DFT results

compound, symmetry, system, theory, result
BaMg2O3, "Immm, no. 71", "(100) surface plane, 5.3 Å thick layer", HSE06, avg. NN distance r_NN 2.094 angstrom; vertical distance between the film's topmost and bottommost nuclei 3.750 angstrom; shortest interatomic distance 1.929 angstrom
NaSe, "P63/mmc, no. 194", "(11-20) surface plane, 4.7 Å thick layer", HISS, ionisation energy 4.9 eV
Fe3Co2Ga, "C2/m, no. 12", -, HSE06, net magnetization 2.1 μ_B/atom
SrScAs, I4/mmm, "(100) surface, 4.4 Å film", r2SCAN+SOC, E_vac − E_F 2.9 eV